compound, space group, system, theory, remark, ¹⁷O A-tensor eigenvalue of smallest magnitude [MHz], ¹⁷O HFC principal value Aii (second largest in magnitude) [MHz], ¹⁷O principal hyperfine coupling constant (largest in magnitude) [MHz], core contribution to the ¹⁷O Fermi contact term [MHz]
monoclinic hafnium dioxide, -, "Sn_Hf-Si_Hf associate, charge +1, spin 1/2, about C1 symmetry, nucleus: O with 1 Si at 1.67 Å and 2 Hf at 2.21 to 2.76 Å, 2.14 Å from the atom with the most spin", HSE06 hybrid DFT, -, -8.31, -9.63, -176, 47.4
hafnium zirconate, #7, "Si_Hf-Sc_Hf associate, polar orthorhombic phase, Hf and Zr in alternate (001) planes, charge 0, spin 1/2, about C1 symmetry, nucleus: O with 1 Sc at 2.04 Å, 1 Zr at 2.10 Å and 1 Hf at 2.17 Å, 2.93 Å from the atom with the most spin", HSE06 hybrid DFT, "a lower, rearranged state exists", -0.96, -1.04, -12.0, 2.90
alpha-Al2O3, R-3c, "La on Al's site next to interstitial H, charge 0, spin 1/2, about C1 symmetry, nucleus: O with 3 Al at 1.86 to 1.92 Å, 1 H at 2.01 Å and 1 La at 2.49 Å, 2.01 Å from the atom with the most spin", HSE06 hybrid DFT, this charge is never the stable one, -38.0, -38.0, -78.2, 10.3